Relaxed structures from a DFT study of interstitial H near the interface of nitrided SiO2 on Si0.75Ge0.25(110) strained to Si

They can include metastable forms and reference structures, such as a clean host or a free molecule. Learned potentials proposed many of the starting structures, and made any amorphous part.

A periodic cell (Ge24H5N8O68Si131, charge +1), relaxed in r2SCAN:
236
Lattice="10.8886 0 0 0 11.5491 0 -0.7137 -0.4219 31.6983" pbc="T T T"
Si 1.34 7.769 0.515
Si 2.513 5.637 0.678
Si 7.756 1.77 0.866
Si 7.95 5.509 0.924
Si 6.677 7.487 0.9
Si 2.804 9.538 0.88
Si 6.54 11.34 0.923
Si 7.948 9.449 1.016
Si 1.23 11.344 0.984
Si 2.329 1.881 1.078
Si 6.506 3.693 1.145
Si 1.06 3.853 1.097
Ge 10.784 7.603 2.61
Si 9.307 1.777 2.715
Si 3.772 5.718 2.74
Si 9.307 5.693 2.827
Si 3.776 1.741 2.935
Si 10.584 3.753 2.948
Ge 5.298 7.532 2.861
Si 3.95 9.496 2.892
Si 9.335 9.508 2.892
Si 5.217 11.426 2.874
Si 10.706 11.412 2.885
Ge 5.091 3.739 2.998
Si 7.939 1.804 4.678
Si 2.487 5.672 4.72
Si 1.123 7.565 4.719
Si 6.614 3.748 4.832
Si 1.135 3.753 4.799
Si 7.973 5.678 4.783
Ge 2.509 9.491 4.797
Ge 7.959 9.499 4.841
Si 1.085 11.404 4.85
Si 6.579 11.455 4.785
Ge 2.457 1.781 4.886
Si 6.594 7.55 4.852
Ge 9.275 1.785 6.683
Si 3.877 5.654 6.66
Si 9.316 5.691 6.711
Si 10.674 7.596 6.688
Ge 3.901 1.81 6.832
Si 5.274 3.76 6.758
Ge 10.691 3.756 6.763
Si 5.225 7.579 6.756
Si 3.889 9.505 6.761
Si 9.306 9.492 6.805
Si 5.27 11.407 6.757
Si 10.65 11.393 6.763
Ge 2.514 5.661 8.641
Si 1.132 7.606 8.637
Si 7.937 1.796 8.676
Si 1.147 3.711 8.726
Si 6.592 3.714 8.688
Ge 7.949 5.668 8.668
Si 6.563 7.605 8.702
Si 2.53 9.485 8.684
Si 7.954 9.499 8.729
Ge 1.142 11.427 8.711
Si 6.605 11.418 8.698
Si 2.51 1.824 8.769
Si 9.297 1.795 10.611
Si -0.195 3.686 10.646
Ge 5.223 3.734 10.643
Si 3.877 5.692 10.599
Si -0.177 7.629 10.614
Si 5.23 7.592 10.638
Si 3.842 9.469 10.638
Si -0.229 -0.12 10.67
Ge 5.212 -0.129 10.665
Si 3.827 1.808 10.702
Ge 9.359 5.665 10.653
Si 9.315 9.51 10.655
Si 7.931 1.795 12.532
Ge 2.486 5.669 12.535
Si 1.174 -0.136 12.567
Si 6.567 -0.091 12.648
Si 1.142 3.691 12.577
Si 6.582 3.698 12.599
Ge 7.926 5.666 12.633
Si 1.117 7.63 12.583
Si 6.541 7.601 12.587
Si 2.529 9.507 12.586
Ge 7.946 9.519 12.63
Si 2.518 1.781 12.657
Ge -0.158 -0.169 14.538
Ge 9.312 1.778 14.467
Si -0.246 3.745 14.461
Si 5.224 3.661 14.512
Ge 3.921 5.661 14.516
Si -0.259 7.615 14.507
Si 5.248 7.649 14.538
Si 3.889 9.561 14.522
Si 5.286 -0.12 14.644
Si 3.858 1.758 14.624
Si 9.324 5.67 14.567
Si 9.286 9.506 14.613
Si 2.372 5.652 16.315
Si 6.636 3.627 16.363
Si 1.067 3.724 16.369
Si 6.659 7.649 16.423
Ge 1.198 7.692 16.392
Ge 8.002 1.721 16.506
Si 2.411 1.83 16.512
Ge 7.917 5.635 16.522
Si 2.579 9.618 16.462
Si 1.088 -0.119 16.577
Si 8.074 9.502 16.644
Si 6.586 -0.214 16.669
H 4.534 4.661 17.77
Si 3.716 5.952 18.133
Si 5.252 7.663 18.248
Si 5.393 3.446 18.299
Si -0.17 3.774 18.328
Si 9.431 5.704 18.336
Si -0.031 7.521 18.389
Si 3.691 1.74 18.474
Si 9.342 1.862 18.466
Si 3.784 9.431 18.478
Si -0.256 -0.078 18.564
Si 5.091 -0.093 18.567
Si 9.455 9.387 18.63
O 0.961 3.973 19.529
O 6.27 4.076 19.527
H 8.433 1.936 19.645
O 2.733 8.894 19.646
O 3.258 5.698 19.651
O 5.948 7.416 19.705
O 0.727 0.202 19.854
O 9.046 5.946 19.945
N 0.661 7.084 19.984
O 8.586 9.048 19.995
O 5.637 0.442 20.084
N 3.146 1.406 20.136
Si 1.839 8.083 20.762
Si 1.645 1.04 20.88
Si 10.28 6.343 20.97
Si 4.61 1.294 21.068
Si 1.039 3.913 21.159
Si 5.981 4.055 21.151
O 4.934 2.858 21.324
Si 3.446 5.669 21.278
Si 5.917 7.141 21.3
O 0.876 2.339 21.501
Si 8.538 8.473 21.523
N 5.186 5.556 21.584
O 1.104 9.255 21.606
O 2.501 4.421 21.69
N -0.233 4.884 21.816
O 7.425 7.324 21.764
O 7.33 3.556 21.9
N 2.831 7.168 21.888
O 9.843 7.59 21.92
O 2.004 0.121 22.142
O 5.135 8.32 22.092
O 8.292 9.771 22.422
O 4.669 0.657 22.535
O 8.238 0.911 22.553
Si 1.698 10.224 22.755
Si 7.802 2.43 23.011
Si 3.806 8.132 23.003
O 3.07 9.539 23.275
Si 10.005 4.514 23.391
Si 8.04 11.037 23.373
O 9.17 3.111 23.575
Si 5.505 0.768 23.926
O 6.467 2.123 23.941
O 8.979 5.672 23.856
O 0.642 10.41 23.92
O 6.528 11.057 23.966
O 0.48 4.481 24.272
O 4.228 7.552 24.451
O 9.048 10.876 24.611
O 6.747 6.851 24.723
O 4.402 0.685 25.111
Si 8.158 6.174 25.169
Si -0.344 10.629 25.155
Si 5.332 6.975 25.503
Si 0.927 5.195 25.649
O 0.789 6.831 25.601
O 4.826 5.515 25.913
O 9.046 7.317 25.88
O 0.056 0.415 25.976
O 2.394 4.646 26.054
H 7.88 5.046 26.066
O -0.208 9.314 26.092
Si -0.366 7.725 26.371
Si 4.127 -0.071 26.524
O 4.95 10.109 26.502
O -0.244 4.765 26.684
Si 3.831 4.682 26.843
O 5.547 7.739 26.924
O 2.598 11.072 26.927
O 4.637 3.285 27.05
Si -0.437 0.812 27.468
O 8.966 0.165 27.604
Si 5.614 9.185 27.64
O 4.732 0.807 27.726
O -0.447 2.393 27.706
O 7.137 9.69 27.847
O -0.263 7.436 27.959
Si -0.186 3.942 28.059
Si 4.839 2.293 28.32
O 3.584 5.326 28.314
Si 1.888 10.741 28.365
O 0.607 0.154 28.525
O 1.484 9.195 28.612
Si 8.2 10.663 28.567
O 1.272 4.176 28.69
O 9.611 4.55 29.084
O 4.804 9.228 29.072
O 6.195 2.288 29.202
Si 0.701 7.878 29.176
O 9.34 9.724 29.224
O 3.624 2.695 29.29
Si 2.325 5.222 29.343
O 1.778 6.724 29.469
O 2.958 11.058 29.554
O 7.437 -0.012 29.692
O 8.601 2.389 29.98
Si 7.261 1.525 30.188
Si 3.998 10.014 30.26
Si 9.131 3.837 30.453
H 2.692 0.971 30.735
N -0.106 8.027 30.704
Si 3.421 3.094 30.843
Si 9.668 9.341 30.756
N 2.642 4.643 30.927
O 8.079 4.797 31.217
O 4.974 10.896 31.194
O 3.123 9.069 31.256
N 2.608 1.728 31.408
O -0.509 3.501 31.397
H 5.06 7.103 31.413
O 8.278 8.932 31.446
O 4.87 3.336 31.496
O -0.577 10.661 31.459

A periodic cell (Ge24H5N8O68Si131, charge -1), relaxed in r2SCAN:
236
Lattice="10.8886 0 0 0 11.5491 0 -0.7137 -0.4219 31.6983" pbc="T T T"
Si 1.351 7.775 0.504
Si 2.527 5.642 0.669
Si 7.768 1.777 0.861
Si 7.962 5.514 0.923
Si 6.691 7.493 0.895
Si 2.814 9.544 0.875
Si 6.55 11.348 0.918
Si 7.963 9.456 1.006
Si 1.242 11.35 0.981
Si 2.345 1.886 1.076
Si 6.516 3.699 1.138
Si 1.073 3.857 1.096
Ge 10.797 7.608 2.6
Si 9.319 1.782 2.711
Si 3.783 5.723 2.726
Si 9.319 5.697 2.823
Si 3.789 1.744 2.931
Si 10.598 3.758 2.944
Ge 5.31 7.537 2.854
Si 3.959 9.5 2.886
Si 9.346 9.513 2.883
Si 5.23 11.428 2.868
Si 10.72 11.416 2.88
Ge 5.102 3.743 2.99
Si 7.954 1.805 4.674
Si 2.5 5.675 4.704
Si 1.135 7.569 4.709
Si 1.146 3.757 4.797
Si 6.627 3.75 4.824
Si 7.987 5.682 4.78
Si 6.606 7.553 4.847
Ge 2.523 9.494 4.796
Ge 7.974 9.503 4.835
Si 1.097 11.408 4.846
Si 6.591 11.458 4.781
Ge 2.471 1.784 4.883
Si 3.891 5.656 6.636
Ge 9.286 1.785 6.684
Si 9.325 5.694 6.711
Si 10.686 7.598 6.678
Ge 3.914 1.813 6.83
Si 5.29 3.762 6.75
Ge 10.702 3.758 6.763
Si 5.241 7.58 6.753
Si 3.903 9.505 6.762
Si 9.318 9.494 6.8
Si 5.284 11.408 6.755
Si 10.665 11.394 6.762
Ge 2.53 5.66 8.608
Si 1.146 7.606 8.624
Si 7.949 1.795 8.679
Si 1.16 3.712 8.725
Si 6.603 3.716 8.683
Ge 7.964 5.67 8.674
Si 6.573 7.608 8.705
Si 2.547 9.483 8.687
Si 7.968 9.502 8.726
Ge 1.158 11.425 8.71
Si 6.614 11.418 8.7
Si 2.525 1.824 8.768
Si 9.318 1.787 10.611
Si -0.18 3.683 10.648
Ge 5.236 3.735 10.638
Si 3.886 5.693 10.56
Si -0.16 7.631 10.601
Si 5.24 7.593 10.643
Si -0.207 -0.125 10.671
Ge 5.225 -0.13 10.671
Si 3.838 1.808 10.701
Ge 9.375 5.665 10.66
Si 3.848 9.47 10.652
Si 9.329 9.509 10.651
Si 7.956 1.783 12.534
Ge 2.494 5.673 12.478
Si 1.178 -0.128 12.584
Si 1.152 3.69 12.581
Si 6.613 3.682 12.581
Ge 7.939 5.661 12.637
Si 1.127 7.632 12.567
Si 6.555 7.6 12.594
Si 2.54 9.51 12.608
Ge 7.963 9.515 12.628
Si 6.582 -0.096 12.653
Si 2.536 1.784 12.66
Ge 3.96 5.629 14.405
Ge 9.279 1.801 14.516
Si -0.242 3.741 14.471
Si 5.269 3.657 14.486
Si -0.233 7.608 14.496
Si 3.91 9.543 14.55
Ge -0.17 -0.152 14.556
Si 3.883 1.763 14.623
Si 9.341 5.672 14.567
Si 5.274 7.628 14.552
Si 9.306 9.499 14.611
Si 5.302 -0.126 14.653
Si 2.52 5.573 16.239
Si 1.124 3.718 16.339
Ge 1.272 7.583 16.341
Si 2.435 1.804 16.512
Ge 7.919 1.813 16.549
Si 6.508 3.717 16.454
Ge 7.931 5.638 16.517
Si 6.67 7.652 16.468
Si 2.593 9.554 16.492
Si 1.131 -0.153 16.559
Si 8.086 9.507 16.637
Si 6.601 -0.193 16.687
Si 3.657 5.875 18.227
Si -0.104 3.783 18.322
Si 5.095 3.915 18.301
Si 9.48 5.707 18.324
H 2.535 6.967 18.342
Si 5.213 7.58 18.262
Si 3.766 1.871 18.437
Si 9.376 1.881 18.439
Si 0.074 7.485 18.369
Si -0.234 -0.078 18.527
Si 5.062 -0.049 18.548
Si 3.827 9.419 18.516
Si 9.526 9.354 18.593
O 6.235 4.135 19.534
O 0.991 3.983 19.564
H 8.523 1.949 19.661
O 5.921 7.392 19.742
O 0.739 0.221 19.825
O 3.337 5.492 19.811
O 2.804 9.003 19.772
O 9.088 5.946 19.936
N 0.69 7.095 20.015
O 8.659 9.018 19.97
O 5.639 0.447 20.074
N 3.165 1.461 20.104
Si 1.677 1.055 20.835
Si 1.889 8.08 20.779
Si 4.621 1.321 21.037
Si 10.308 6.346 20.97
Si 5.995 4.072 21.137
Si 1.071 3.91 21.195
Si 5.923 7.124 21.329
O 4.966 2.864 21.372
Si 3.474 5.62 21.39
O 0.891 2.327 21.507
Si 8.566 8.458 21.495
N 5.225 5.55 21.712
O 1.11 9.216 21.657
N -0.227 4.88 21.827
O 7.445 7.328 21.759
O 7.363 3.556 21.876
O 2.478 4.415 21.868
N 2.86 7.162 21.937
O 9.853 7.572 21.943
O 2.043 0.109 22.084
O 5.179 8.319 22.154
O 8.321 9.77 22.389
O 4.676 0.653 22.509
O 8.258 0.911 22.531
Si 1.736 10.234 22.733
Si 7.814 2.433 22.977
Si 3.826 8.143 23.019
O 3.099 9.56 23.294
Si 8.058 11.034 23.333
Si 10.003 4.507 23.38
O 9.173 3.105 23.584
Si 5.522 0.764 23.879
O 6.486 2.114 23.923
O 8.982 5.662 23.874
O 0.696 10.477 23.916
O 6.55 11.053 23.941
O 0.466 4.466 24.292
O 4.224 7.583 24.497
O 9.067 10.874 24.582
O 6.758 6.875 24.739
O 4.432 0.681 25.091
Si -0.322 10.65 25.119
Si 8.168 6.191 25.169
Si 5.34 6.989 25.507
Si 0.931 5.204 25.638
O 0.803 6.84 25.591
O 4.847 5.521 25.92
O 9.061 7.344 25.867
O 0.053 0.434 25.966
O 2.401 4.659 26.056
H 7.891 5.088 26.098
O -0.177 9.335 26.066
Si -0.349 7.749 26.344
Si 4.147 -0.069 26.495
O 4.958 10.103 26.5
O -0.225 4.795 26.703
Si 3.84 4.689 26.832
O 5.562 7.734 26.947
O 2.615 11.086 26.912
O 4.638 3.286 27.041
Si -0.43 0.822 27.455
O 8.971 0.182 27.606
Si 5.625 9.187 27.64
O 4.747 0.807 27.709
O -0.44 2.403 27.706
O 7.145 9.7 27.85
O -0.25 7.466 27.938
Si -0.172 3.951 28.059
Si 4.847 2.291 28.304
O 3.598 5.324 28.31
Si 1.904 10.752 28.345
O 0.618 0.16 28.509
O 1.509 9.205 28.604
Si 8.21 10.674 28.562
O 1.287 4.167 28.698
O 9.629 4.558 29.09
O 4.817 9.238 29.074
O 6.203 2.288 29.188
Si 0.715 7.89 29.157
O 9.353 9.737 29.215
O 3.637 2.689 29.282
Si 2.337 5.224 29.333
O 1.784 6.725 29.448
O 2.969 11.072 29.542
O 7.448 -0.006 29.693
O 8.605 2.398 29.97
Si 7.265 1.531 30.183
Si 4.005 10.029 30.253
Si 9.144 3.84 30.452
H 2.698 0.981 30.725
N -0.091 8.036 30.688
Si 9.684 9.349 30.745
Si 3.434 3.098 30.833
N 2.66 4.65 30.917
O 8.093 4.802 31.214
O 3.131 9.081 31.247
O 4.979 10.912 31.189
N 2.617 1.736 31.4
O -0.5 3.49 31.395
H 5.081 7.107 31.402
O 8.292 8.939 31.432
O -0.562 10.668 31.449
O 4.886 3.338 31.48

A periodic cell (Ge24H5N8O68Si131, charge -1), relaxed in r2SCAN:
236
Lattice="10.8886 0 0 0 11.5491 0 -0.7137 -0.4219 31.6983" pbc="T T T"
Si 1.345 7.772 0.507
Si 2.521 5.64 0.672
Si 7.761 1.774 0.861
Si 7.957 5.513 0.918
Si 6.684 7.492 0.895
Si 2.809 9.541 0.874
Si 6.544 11.344 0.918
Si 7.958 9.454 1.008
Si 1.235 11.348 0.979
Si 2.336 1.884 1.074
Si 6.51 3.698 1.137
Si 1.065 3.856 1.091
Ge 10.791 7.608 2.602
Si 9.312 1.783 2.712
Si 3.776 5.724 2.732
Si 9.311 5.698 2.82
Si 3.78 1.746 2.931
Si 10.591 3.759 2.94
Ge 5.304 7.538 2.856
Si 3.952 9.501 2.886
Si 9.34 9.514 2.885
Si 5.222 11.431 2.867
Si 10.713 11.418 2.88
Ge 5.096 3.744 2.99
Si 7.946 1.81 4.676
Si 2.494 5.678 4.714
Si 1.128 7.571 4.712
Si 1.139 3.761 4.794
Si 6.618 3.755 4.827
Si 7.979 5.685 4.779
Si 6.598 7.557 4.85
Ge 2.514 9.498 4.796
Ge 7.966 9.506 4.836
Si 1.088 11.412 4.848
Si 6.582 11.462 4.78
Ge 2.463 1.788 4.884
Ge 9.277 1.794 6.686
Si 3.88 5.663 6.655
Si 9.316 5.7 6.711
Si 10.678 7.603 6.679
Ge 3.906 1.82 6.832
Si 5.28 3.77 6.755
Ge 10.695 3.766 6.76
Si 5.231 7.586 6.755
Si 3.894 9.512 6.76
Si 9.309 9.499 6.803
Si 5.276 11.415 6.753
Si 10.655 11.4 6.764
Ge 2.525 5.669 8.641
Si 1.137 7.612 8.624
Ge 1.148 -0.114 8.712
Si 7.938 1.806 8.681
Si 1.151 3.723 8.723
Si 6.591 3.725 8.689
Ge 7.953 5.678 8.674
Si 6.561 7.613 8.709
Si 2.535 9.492 8.683
Si 7.956 9.508 8.729
Si 6.606 11.427 8.698
Si 2.515 1.834 8.769
Si 9.304 1.803 10.613
Si -0.188 3.696 10.642
Ge 5.226 3.75 10.646
Si 3.865 5.699 10.616
Si -0.171 7.638 10.599
Si 5.227 7.596 10.648
Si 3.839 9.478 10.644
Si -0.224 -0.114 10.671
Ge 5.211 -0.119 10.664
Si 3.83 1.821 10.702
Ge 9.362 5.674 10.661
Si 9.318 9.517 10.653
Si 7.931 1.804 12.528
Si 1.169 -0.118 12.577
Si 6.574 -0.083 12.639
Si 1.151 3.709 12.567
Si 6.582 3.704 12.603
Ge 2.507 5.681 12.571
Ge 7.928 5.673 12.641
Si 1.124 7.631 12.558
Si 6.533 7.604 12.604
Si 2.524 9.518 12.595
Ge 7.943 9.52 12.625
Si 2.522 1.795 12.658
Si -0.249 3.739 14.441
Ge -0.18 -0.145 14.546
Ge 9.271 1.802 14.494
Si 5.199 3.716 14.484
Si -0.243 7.63 14.475
Si 5.227 7.61 14.54
Si 3.914 9.556 14.515
Si 5.291 -0.113 14.631
Si 3.878 1.778 14.614
Ge 3.812 5.66 14.643
Si 9.341 5.678 14.567
Si 9.291 9.51 14.605
Si 1.064 3.678 16.333
Ge 1.245 7.725 16.319
Si 6.533 3.692 16.384
Si 6.664 7.667 16.412
Si 2.594 9.64 16.443
Si 2.424 1.82 16.499
Ge 7.922 1.784 16.528
Ge 7.909 5.643 16.506
Si 1.106 -0.113 16.562
Si 8.089 9.508 16.642
Si 6.589 -0.209 16.662
Si 2.258 5.633 16.658
H 1.355 5.736 17.972
Si 3.937 5.648 18.198
Si 5.232 7.565 18.219
Si -0.179 3.727 18.3
Si 5.223 3.727 18.298
Si 9.448 5.678 18.312
Si 0.041 7.445 18.337
Si 3.745 1.797 18.438
Si -0.25 -0.095 18.538
Si 5.07 -0.102 18.543
Si 9.319 1.834 18.457
Si 3.8 9.378 18.454
Si 9.518 9.332 18.611
O 0.947 3.885 19.524
O 6.337 4.005 19.527
H 8.433 1.858 19.657
O 3.257 5.855 19.689
O 5.952 7.473 19.702
O 2.758 8.903 19.666
O 0.723 0.229 19.837
O 9.069 5.936 19.928
N 0.663 7.094 19.997
O 8.634 9.039 19.991
O 5.631 0.409 20.071
N 3.163 1.431 20.111
Si 1.67 1.047 20.85
Si 1.864 8.063 20.754
Si 4.623 1.293 21.037
Si 10.296 6.339 20.952
Si 1.057 3.89 21.143
Si 6.012 4.04 21.121
Si 3.462 5.678 21.276
Si 5.926 7.136 21.276
O 4.972 2.841 21.352
O 0.912 2.324 21.542
Si 8.557 8.452 21.503
N 5.21 5.544 21.573
O 1.124 9.232 21.618
O 2.516 4.417 21.67
N -0.216 4.87 21.806
O 7.435 7.315 21.753
O 7.355 3.566 21.92
N 2.831 7.161 21.935
O 9.846 7.56 21.937
O 2.042 0.106 22.102
O 5.157 8.297 22.121
O 8.31 9.748 22.42
O 4.686 0.644 22.515
O 8.251 0.901 22.543
Si 1.732 10.222 22.729
Si 7.819 2.424 22.999
Si 3.814 8.127 23.007
O 3.095 9.546 23.291
Si 8.054 11.023 23.349
Si 10.021 4.495 23.364
O 9.192 3.09 23.58
Si 5.522 0.758 23.893
O 6.49 2.106 23.943
O 8.996 5.647 23.86
O 0.68 10.439 23.906
O 6.546 11.044 23.959
O 0.489 4.467 24.27
O 4.234 7.566 24.478
O 9.065 10.873 24.596
O 6.763 6.85 24.729
O 4.424 0.678 25.096
Si -0.323 10.634 25.122
Si 8.176 6.168 25.156
Si 5.346 6.978 25.498
Si 0.937 5.193 25.631
O 0.808 6.83 25.594
O 4.845 5.516 25.919
O 9.064 7.321 25.862
O 0.064 0.417 25.965
O 2.403 4.646 26.054
H 7.898 5.059 26.077
O -0.183 9.319 26.069
Si -0.35 7.732 26.346
Si 4.142 -0.074 26.5
O 4.954 10.099 26.499
O -0.228 4.774 26.683
Si 3.841 4.683 26.834
O 5.568 7.731 26.932
O 2.611 11.077 26.913
O 4.642 3.283 27.044
Si -0.428 0.812 27.452
O 8.973 0.173 27.6
Si 5.624 9.181 27.636
O 4.742 0.802 27.712
O -0.438 2.393 27.699
O 7.143 9.696 27.845
O -0.254 7.45 27.94
Si -0.177 3.943 28.049
Si 4.845 2.286 28.308
O 3.593 5.32 28.31
Si 1.9 10.743 28.348
O 0.617 0.154 28.511
O 1.498 9.198 28.601
Si 8.209 10.669 28.56
O 1.279 4.17 28.69
O 9.618 4.549 29.075
O 4.814 9.227 29.069
O 6.201 2.283 29.191
Si 0.708 7.883 29.16
O 9.35 9.73 29.213
O 3.632 2.686 29.282
Si 2.332 5.221 29.334
O 1.782 6.723 29.45
O 2.968 11.061 29.54
O 7.448 -0.009 29.688
O 8.604 2.392 29.972
Si 7.264 1.527 30.185
Si 4.005 10.017 30.252
Si 9.139 3.839 30.445
H 2.698 0.974 30.729
N -0.098 8.029 30.688
Si 9.678 9.344 30.745
Si 3.428 3.094 30.834
N 2.651 4.646 30.917
O 8.087 4.8 31.206
O 3.127 9.073 31.246
O 4.981 10.902 31.184
N 2.612 1.732 31.4
O -0.499 3.502 31.384
H 5.075 7.108 31.401
O 8.284 8.937 31.431
O -0.568 10.664 31.447
O 4.88 3.336 31.48

A periodic cell (Ge24H5N8O68Si131, charge -1), relaxed in r2SCAN:
236
Lattice="10.8886 0 0 0 11.5491 0 -0.7137 -0.4219 31.6983" pbc="T T T"
Si 1.357 7.772 0.533
Si 2.532 5.64 0.686
Si 7.769 1.766 0.864
Si 7.968 5.504 0.924
Si 6.696 7.484 0.897
Si 2.823 9.539 0.887
Si 6.554 11.337 0.927
Si 7.966 9.448 1.018
Si 1.249 11.346 0.986
Si 2.351 1.881 1.071
Si 6.522 3.69 1.148
Si 1.079 3.853 1.097
Ge 10.803 7.605 2.615
Si 9.324 1.778 2.711
Si 3.79 5.721 2.741
Si 9.325 5.694 2.822
Si 3.795 1.743 2.924
Si 10.602 3.754 2.943
Ge 5.316 7.535 2.856
Si 3.968 9.499 2.894
Si 9.353 9.51 2.89
Si 5.236 11.428 2.874
Si 10.726 11.414 2.884
Ge 5.109 3.741 2.998
Si 7.962 1.808 4.676
Si 2.506 5.675 4.719
Si 1.142 7.569 4.721
Si 1.152 3.757 4.795
Si 6.636 3.752 4.828
Si 7.995 5.683 4.778
Si 6.613 7.554 4.847
Ge 2.528 9.496 4.798
Ge 7.981 9.502 4.839
Si 1.102 11.408 4.848
Si 6.601 11.459 4.782
Ge 2.476 1.784 4.87
Ge 9.294 1.791 6.684
Si 3.897 5.659 6.655
Si 9.333 5.698 6.708
Si 5.245 7.584 6.749
Si 10.695 7.601 6.689
Si 5.293 11.412 6.75
Ge 3.923 1.817 6.807
Si 5.297 3.766 6.751
Ge 10.711 3.763 6.76
Si 3.911 9.511 6.758
Si 9.326 9.496 6.803
Si 10.67 11.398 6.763
Ge 2.539 5.667 8.636
Si 1.158 7.613 8.635
Ge 1.163 -0.115 8.708
Si 2.535 1.829 8.735
Si 7.955 1.804 8.676
Si 1.171 3.718 8.72
Si 6.609 3.725 8.682
Ge 7.969 5.678 8.665
Si 6.579 7.613 8.696
Si 2.554 9.494 8.681
Si 7.974 9.506 8.725
Si 6.624 11.424 8.692
Si 9.32 1.803 10.608
Si -0.173 3.696 10.637
Ge 5.247 3.746 10.637
Si 3.894 5.701 10.599
Ge 9.383 5.677 10.647
Si -0.15 7.638 10.61
Si 5.248 7.603 10.632
Si 3.859 9.483 10.639
Si 9.339 9.514 10.646
Si -0.21 -0.113 10.666
Ge 5.241 -0.12 10.662
Si 3.85 1.816 10.655
Si 7.965 1.805 12.535
Ge 2.499 5.682 12.53
Si 1.175 -0.115 12.573
Si 6.613 -0.092 12.637
Si 2.536 1.794 12.587
Si 1.154 3.702 12.57
Si 6.62 3.709 12.582
Ge 7.959 5.68 12.627
Si 1.133 7.645 12.586
Si 6.568 7.612 12.575
Si 2.537 9.528 12.584
Ge 7.99 9.517 12.629
Si 3.897 1.756 14.5
Ge 9.303 1.814 14.507
Si 5.255 3.671 14.472
Si -0.216 3.76 14.476
Ge 3.946 5.659 14.489
Si -0.21 7.618 14.539
Si 5.261 7.66 14.512
Si 3.908 9.574 14.509
Ge -0.151 -0.136 14.564
Si 5.316 -0.111 14.608
Si 9.354 5.686 14.567
Si 9.32 9.517 14.63
Si 1.165 3.688 16.335
Si 2.563 1.817 16.409
Si 6.545 3.703 16.408
Si 2.501 5.598 16.363
Ge 1.296 7.636 16.4
Si 6.654 7.703 16.405
Ge 7.936 1.794 16.528
Ge 7.888 5.679 16.479
Si 2.607 9.612 16.456
Si 1.169 -0.081 16.555
Si 8.048 9.569 16.628
Si 6.529 -0.152 16.686
Si -0.168 3.82 18.244
Si 3.941 5.656 18.158
Si 5.205 7.596 18.198
Si 5.191 3.705 18.287
Si 9.43 5.745 18.27
Si 9.37 1.895 18.433
Si -0.009 7.548 18.357
Si -0.203 -0.037 18.549
Si 3.824 9.44 18.471
Si 4.974 0.021 18.576
Si 3.534 1.957 18.573
Si 9.48 9.428 18.582
H 2.42 2.941 18.814
O 6.303 3.974 19.526
O 0.788 4.195 19.541
O 3.201 5.876 19.621
O 2.738 8.955 19.645
H 8.513 1.967 19.65
O 5.972 7.435 19.65
O 0.71 0.212 19.896
O 9.079 5.943 19.9
N 0.643 7.152 19.975
O 8.627 9.075 19.964
O 5.671 0.446 20.072
N 3.177 1.229 20.277
Si 1.853 8.119 20.736
Si 1.639 1.033 20.941
Si 10.283 6.374 20.941
Si 4.649 1.238 21.1
Si 1.013 3.973 21.124
Si 5.973 4.014 21.116
Si 3.438 5.708 21.214
Si 5.932 7.115 21.227
O 0.867 2.395 21.426
O 4.948 2.812 21.394
N 5.18 5.543 21.521
Si 8.532 8.48 21.476
O 2.491 4.458 21.631
O 1.121 9.276 21.622
O 7.44 7.307 21.706
N -0.232 4.942 21.845
O 7.326 3.579 21.926
N 2.832 7.197 21.885
O 9.833 7.61 21.91
O 5.18 8.291 22.064
O 1.794 0.186 22.309
O 8.243 9.77 22.39
O 4.756 0.589 22.574
O 8.238 0.925 22.55
Si 1.717 10.214 22.787
Si 3.836 8.155 22.948
Si 7.81 2.451 23.009
O 3.163 9.602 23.19
Si 8.07 11.04 23.348
Si 10.009 4.539 23.385
O 9.181 3.13 23.579
O 8.993 5.689 23.896
Si 5.564 0.765 23.956
O 6.505 2.131 23.983
O 0.784 10.183 24.081
O 6.609 11.072 24.062
O 0.48 4.483 24.286
O 4.233 7.603 24.434
O 9.152 10.862 24.524
O 6.743 6.857 24.728
O 4.442 0.701 25.139
Si 8.133 6.148 25.187
Si -0.302 10.565 25.174
Si 5.318 7 25.476
O 0.757 6.836 25.638
Si 0.914 5.201 25.653
O 4.799 5.543 25.896
O 0.087 0.37 25.985
H 7.818 5.001 26.048
O 9.002 7.257 25.979
O 2.38 4.654 26.078
O -0.311 9.298 26.193
Si -0.41 7.699 26.424
Si 4.149 -0.06 26.533
O 4.973 10.122 26.526
O -0.248 4.753 26.695
Si 3.828 4.7 26.837
O 5.541 7.74 26.919
O 2.621 11.072 26.939
O 4.651 3.308 27.05
Si -0.414 0.79 27.462
O 8.979 0.163 27.605
Si 5.63 9.177 27.644
O 4.737 0.821 27.746
O -0.411 2.372 27.707
O 7.158 9.668 27.857
O -0.263 7.402 28.01
Si -0.175 3.926 28.06
Si 4.857 2.313 28.315
O 3.59 5.334 28.317
Si 1.904 10.729 28.367
O 0.62 0.136 28.536
O 1.499 9.182 28.612
Si 8.216 10.656 28.564
O 1.274 4.182 28.709
O 9.61 4.522 29.079
O 4.826 9.218 29.082
O 6.219 2.304 29.194
Si 0.717 7.873 29.196
O 9.358 9.729 29.23
O 3.645 2.714 29.288
Si 2.338 5.223 29.35
O 1.802 6.727 29.497
O 2.97 11.044 29.561
O 7.437 -0.016 29.678
O 8.624 2.363 29.995
Si 7.268 1.518 30.184
Si 4.016 10.006 30.265
Si 9.146 3.819 30.455
H 2.705 0.975 30.719
N -0.088 8.034 30.722
Si 3.438 3.098 30.843
Si 9.685 9.345 30.762
N 2.663 4.646 30.933
O 8.09 4.78 31.213
O 4.989 10.894 31.196
O 3.143 9.059 31.261
N 2.619 1.73 31.393
O -0.485 3.503 31.392
H 5.09 7.103 31.402
O 8.29 8.937 31.442
O 4.889 3.33 31.494
O -0.562 10.668 31.462
